Calculated properties

With r2SCAN, we obtain for a (100) slab of calcium pyrotantalate (space group Fd$\bar{3}$m) a specific surface energy of 1.66 J/m^2.

Calculations on a (103) slab of intermetallic CaPt$_2$Be$_2$ (space group I4/mmm) with LDA yield a specific surface energy of 1.66 J/m^2.

Calculations on a (010) slab of intermetallic HfZrCu (space group Fmmm) with r2SCAN yield a specific surface energy of 1.93 J/m^2.

With r2SCAN, we obtain for a (211) slab of intermetallic Fe$_8$Co$_7$Cu (space group Pm$\bar{3}$m) a specific surface energy of 2.79 J/m^2.

Calculations on a (001) slab of intermetallic IrBe$_2$ (space group I4/mmm) with r2SCAN yield a specific surface energy of 1.24 J/m^2.

Calculations on a (010) slab of rhodium iridium sulfide (RhIrS$_3$) (space group Pca2$_1$) with r²SCAN+rVV10 yield a specific surface energy of 1.10 J/m^2.

Calculations on a (001) slab of Sr$_2$TeF$_2$ (space group I4/mmm) with r2SCAN yield a specific surface energy of 0.66 J/m^2.

With r2SCAN, we obtain for a (101) slab of Al$_2$SiSe (space group I$\bar{4}$2d) (remark: may be polar) a specific surface energy of 0.91 J/m^2.